First-principles data

PBEsol gives B₂Ba₂CaS₂Se₄ (P1̄) a mean atomic volume of 25 Å3/atom.